Calculated properties

formula	space group	case	functional	calculated bandgap energy [eV]
Sc3PbC	Pm-3m	+0.75% biaxial strain in the (001) plane	PBE	0.00